Calculated properties

| Formula | Space group | Case | Method | Remark | Result |
|---|---|---|---|---|---|
| InN (space group P63mc) doped with 2.0×10²¹ cm⁻³ O (6.25% of the N sublattice) | - | neutral dopants in a periodic supercell, undoped r2SCAN lattice parameters, without SOC | HSE06 on r²SCAN geometries | not checked against measurements | Fermi level above the conduction band edge 2.127 eV |
| elementary step SiH₃Cl* → SiH₂Cl* + H* on the Si termination of tetragonal WSi₂(112) at 12.9 nm⁻² O precoverage | - | lateral cell area: 1.24 nm² | rev-vdW-DF2 | the surface itself rearranges; may include a further rebuilding of the surface | Si-H distance in the transition state (breaking bond) 2.07 Å; magnitude of the transition state's imaginary frequency (rigid slab) 1084 cm-1; net Bader charge on the adsorbate in the transition state -0.40 e; zero-point correction to the forward barrier -0.07 eV |
| the reaction SiH3CH3* → SiH2CH3* + H* on Si-terminated NiSi2(111) precovered with 15.6 Si per nm² | - | 1.15 nm² cell | harmonic transition-state theory on rev-vdW-DF2 | this method missed its lab check on clean surfaces' barriers | log10 of the forward rate constant in s⁻¹ (200 °C) 3.8; log10 of the forward rate constant in s⁻¹ (300 °C) 5.1; log10 of the forward rate constant in s⁻¹ (400 °C) 6.1; log10 of the reaction probability per collision from the gas (300 °C) -7.6 |
| GaAs (gallium arsenide) | F4̄3m, no. 216 | gold on the gallium sublattice at the Ga-core 30° Shockley partial dislocation, Burgers vector 1/6⟨112⟩, line along ⟨110⟩, glide plane (111), core structure: glide set, with its core atoms paired along the line, one defect per 16.0 Å of line | HSE06 on r²SCAN geometries | not checked against measurements | most stable charge state (at the core, Fermi level at mid-gap) 0.00 e; most stable charge state (in the bulk, Fermi level at mid-gap) -1 e; transition level above the bulk valence band (+1/0, at the core) 0.48 eV; transition level above the bulk valence band (0/-2, at the core) 1.22 eV; transition level above the bulk valence band (+1/0, in the bulk) 0.02 eV; transition level above the bulk valence band (0/-1, in the bulk) 0.36 eV |
| Al₃Hf | I4/mmm, no. 139 | self-supporting film (orientation (101), thickness 2.96 nm), D0₂₂ phase, N = 33 layers, Al-terminated both sides, cut at 0.90 Å above the next Al layer, 300 K, j ∥ [010] | PBEsol + non-self-consistent spin-orbit coupling on rescaled r²SCAN geometries | not checked against measurements; partly reconstructed from the ideal cut | ballistic conductance per width 15.7 G₀/nm; ballistic conductance per cross-sectional area 0.412 ×10¹⁵ S/m²; ratio to the bulk's ballistic conductance per area 0.803; ratio to the bulk's conductivity (at the same constant relaxation time) 0.678 |
| alpha-Al2O3 | R-3c | interstitial Al, net spin 0 μB at charge -1 and 1 μB at charge -2, in a metastable form at charge -1 | HISS | a lower electronic state was found; such barriers missed their lab check, and real ones can be far lower | classical capture barrier from the configuration-coordinate curves (electron capture at charge -1) 0.19 eV |
| clean GaN(101̄0) | - | O atom (bonded to C, and to Ga of the surface) of intact adsorbed Mo(CO)6, adsorption density 1.01 nm⁻² | r²SCAN on r²SCAN+rVV10 geometries | - | Bader charge of O (ground state) -1.23 e; Bader charge of O (with the core hole, counting its charge) -0.75 e; adsorbate's gain of Bader electrons with the core hole (which overstates the charge transfer) 0.36 |
| bare Ru(0001) | - | ordered monolayer of the sulfonic acid C6H6O3S (R-SO3H → RSO3* + ½ H2, R = phenyl), 4.54 molecules per nm², 2 per cell | BEEF-vdW on rev-vdW-DF2 geometries | this kind of calculation missed its lab check; such changes were mostly too negative | change in work function on coating -2.83 eV |
| bare Mo(110) | - | surface Mo atom (bonded to 10 Mo, and to Cl of the adsorbate; level with the adsorbate-free surface's top heavy atom; one of 6 alike) beside reacted WOCl4 (split into Cl3OW (on Mo) and Cl (on Mo)), coverage 0.89 per nm² | r²SCAN+rVV10 | other products may be lower | shortest bond length Mo-Mo 2.61 Å; longest bond length Mo-Mo 3.15 Å; bond length Mo-Cl (to the adsorbate) 2.53 Å |
| gaseous SiH2(SMe2) | - | name: (dimethyl sulfide)dihydridosilicon | G0W0@ωB97X-D3(BJ)//ωB97X-D3(BJ) | not checked against measurements | binding energy of occupied level 11 (counted from the highest, with levels of like energy grouped) 20.9 eV; binding energy of occupied level 12 (counted from the highest, with levels of like energy grouped) 23.8 eV; binding energy of occupied level 13 (counted from the highest, with levels of like energy grouped) 26.2 eV |
| HfSiO₄ (hafnium silicate) | I4₁/amd, no. 141 | Y-N pair (Y_Hf–N_O), charge 0, spin 1, about Cs symmetry, nucleus: Hf with 7 O at 2.04 to 2.30 Å and 1 N at 2.23 Å, 2.23 Å from the atom with the most spin | HSE06 | the isotropic part lacks core polarization | principal ¹⁷⁷Hf hyperfine value (smallest in size) -14.9 MHz; principal ¹⁷⁷Hf hyperfine value (middle in size) -15.5 MHz; principal ¹⁷⁷Hf hyperfine value (largest in size) -17.4 MHz |
| HfN (hafnium nitride) | Fm3̄m, no. 225 | Cl bound to the N vacancy, Cl coordination: 6 Hf + 12 N, incl. E_f of the N vacancy, μ_Cl from Cl₂(g), μ_N from elemental N | r²SCAN+rVV10 on rescaled r²SCAN geometries | not checked against measurements | solution energy (without zero-point energy) 5.41 eV; solution energy (with zero-point energy from r2SCAN) 5.46 eV |